Simulation summary

At the PBE level, Tb<sub>2</sub>Ni<sub>3</sub>In<sub>4</sub>Ga<sub>5</sub> (space group #63) shows a unit cell dimension a of 13.50 angstrom, a cell parameter along the b axis of 7.848 angstrom and a c-axis lattice parameter of 9.751 angstrom.